Simulation summary

According to B3LYP-D4/C-PCM, the first intermediate in the aqueous cleavage of the Si-O bond of Si(OSiH3)(OH)2-OSiH3 (a cluster model of SiO2) by water (helped by NH4⁺) (3 further explicit waters, etchant at 1 mol/L, associative path; at this point: adduct) has a length of the Si–O bond to the leaving group of 1.724 angstrom.